Computed values

* In$_2$GeI$_4$ (space group C2/m): DFT (PBEsol) V/N 35.5 A^3/atom
* SnSi$_5$C$_6$ (space group P3m1), under biaxial strain of -1.6% in the (0001) plane: DFT (PBEsol) (remark: without LO-TO splitting) highest optical phonon frequency at Γ 938 1/cm
* Al$_5$As$_2$Sb$_3$ (space group Imm2): PET-OMAD-S (machine-learned potential) (remark: without LO-TO splitting) highest optical phonon frequency at Γ 344 1/cm
* LuGeTe (space group P4/nmm), in the ScGeTe lattice: DFT (PBEsol) density of states within about 0.2 eV of the Fermi energy 0.447 states/eV per atom, directionally averaged bare plasma frequency 5.427 eV, intraband plasma frequency ω$_p$ (E ∥ ab) 6.187 eV, Drude plasma frequency for light polarized along c 3.436 eV, mean ρ$_0$ × λ over crystal directions 13.19 10⁻¹⁶ Ω m², ρλ perpendicular to the c-axis 10.68 10⁻¹⁶ Ω m²
* K$_4$STe (space group R$\bar{3}$m): DFT (PBEsol) V/N 38.4 A^3/atom
* Na$_5$InO$_4$ (space group P2/m): DFT (PBEsol) V/N 13.1 A^3/atom
* Sn$_7$STe$_6$ (space group R$\bar{3}$m): revPBE0+SOC (remark: doubtful: the gap is so narrow that the bands may be crossed or inverted) calculated E$_g$ (direct) 0.117 eV
* Au4SnSiS6 (space group Cm): HISS (remark: doubtful: it relaxed to a cell whose proportions differ from the given one's by over 8%) V/N 27.7 A^3/atom
* Mg$_2$Zn$_3$SeTe$_4$ (space group R3m): DFT (r2SCAN) CBM effective mass 0.14 m_0
* half-Heusler TiCoSb, uniaxial strain ε = -1% along [110]: hybrid DFT (HSE06) calculated VBM–CBM gap 1.36 eV
* Cs4STe (space group R-3m): PET-OMat-S (machine-learned potential) shear modulus (VRH average) 3.87 GPa, VRH-averaged elastic modulus E 10.44 GPa, c$_{11}$ 15.15 GPa, c$_{12}$ 8.77 GPa, c$_{13}$ 9.64 GPa, c$_{33}$ 16.73 GPa
* half-Heusler TiIrAs (space group F$\bar{4}$3m): hybrid DFT (HSE06) calculated VBM–CBM gap 1.56 eV
* Ti$_2$Pt$_2$InSb (space group I$\bar{4}$2d): DFT (PBEsol) (remark: doubtful) CBM effective mass 0.69 m_0
* Sr$_2$Sb$_2$O$_7$ (space group Imma), (001) plane strained biaxially by -2.4%, remaining dimensions unchanged: DFT (PBEsol) calculated E$_g$ (direct) 2.318 eV
* SrSb$_2$ (space group P2$_1$/m): AM05 calculated VBM–CBM gap 0.00 eV
* NiAuAl$_2$ (space group P3m1): DFT (PBEsol) (remark: without LO-TO splitting) highest optical phonon frequency at Γ 360 1/cm
* Ba$_2$Ag$_6$SnPb (space group Amm2): hybrid DFT (HSE06) calculated VBM–CBM gap 0.00 eV
* V$_4$Au$_3$ (space group P6/mmm): mTASK calculated VBM–CBM gap 0.00 eV
* Ga$_2$Al$_3$O$_8$ (space group C2/m), (010) plane strained biaxially by +2%, remaining dimensions unchanged: DFT (r2SCAN) average nearest-neighbor distance 1.874 Å, distance from aluminum to the closest atom in its first coordination shell 1.880 Å, longest Al–neighbour distance in the first coordination sphere 1.977 Å
* Cd3HgS3Se (space group P3m1): HSE12 calculated VBM–CBM gap 1.62 eV
* Li$_2$TaBiO$_6$ (space group R3), under biaxial strain of +1.5% in the (0001) plane: MACE-MPA-0 (machine-learned potential) E(ε) − E(0) 2.979 meV atom⁻¹, average in-plane stress (σ$_{xx}$ + σ$_{yy}$)/2 (tensile > 0) 2.701 GPa
* LiAlSe2 (lithium aluminum diselenide) (space group P-4m2, No. 115): PET-MAD-S 1.6 (machine-learned potential) bulk modulus B$_0$ 42 GPa
* body-centered tetragonal In: DFT (PBEsol) ρλ perpendicular to the c-axis 7.308 10⁻¹⁶ Ω m², (ρλ)_c 6.844 10⁻¹⁶ Ω m²
* AgAuInAlS$_2$Se$_2$ (space group C2): DFT (PBEsol) (remark: doubtful) m$_h$* (harmonic average over directions) 0.875 m_0
* SnGe (space group F-43m): DFT (r2SCAN) V/N 28.8 A^3/atom
* ZrAgNi$_4$ (space group F$\bar{4}$3m): DFT (r2SCAN) ρ 9.256 g/cm^3, average nearest-neighbor distance 2.526 Å, lattice parameter a 6.778 Å, average distance from the Ni site to its 6 nearest neighbors 2.396 Å
* In3BP3Sb (space group P3m1): DFT (r2SCAN) ρ 4.867 g/cm^3, average nearest-neighbor distance 2.443 Å, lattice parameter a 4.051 Å, unit cell dimension c 13.68 Å, average distance from the In site to its 4 nearest neighbors 2.573 Å
* Nb$_4$Cr (space group I4/m): HSEsol density of states within about 0.2 eV of the Fermi energy 0.949 states/eV per atom
* CsRbNa$_2$Se$_2$ (space group P4mm): PET-MAD-S 1.6 (machine-learned potential) minimum optical phonon frequency ω$_{min}$ at the Γ point (imaginary modes negative) 55.42 1/cm
* PtPb$_2$ (space group Fm$\bar{3}$m): optB86b-vdW minimum optical phonon frequency ω$_{min}$ at the Γ point (imaginary modes negative) 92.33 1/cm
* AlB2PAs2 (space group Imm2), -1% uniaxial strain along [010]: DFT (r2SCAN) calculated E$_g$ (direct) 1.613 eV
* InSnSb (space group P6$_3$mc), +2.4% [0001] uniaxial strain, lateral dimensions fixed: DFT (r2SCAN) minimum optical phonon frequency ω$_{min}$ at the Γ point (imaginary modes negative) 42.14 1/cm